{"compound": "NbW₃", "space_group": "Cmmm, No. 65", "method": "SevenNet-0 (machine-learned potential)", "E_f [eV/atom]": -0.1}
{"compound": "Li₂CdSnS₄", "space_group": "Pmn2₁, No. 31", "method": "DFT-PBEsol", "harmonic mean of the directional hole effective masses [mₑ]": 0.766}
{"compound": "WMo2GeSi5", "space_group": "Cm", "method": "DFT-r2SCAN", "atomic volume [Å³ per atom]": 14}
{"compound": "HfGe₂SiO₈", "space_group": "C2/m, No. 12", "method": "SevenNet-0+D3(BJ) (machine-learned potential)", "isotropic shear modulus μ (Hill approximation) [GPa]": 121.6, "polycrystalline Young's modulus (Hill) [GPa]": 308.0, "Poisson's ratio ν_H in the Hill approximation": 0.266, "longitudinal wave speed c_L in a polycrystal [km/s]": 7.505, "shear sound speed (polycrystalline) [km/s]": 4.237, "elastic Debye temperature θ_D [K]": 655.6}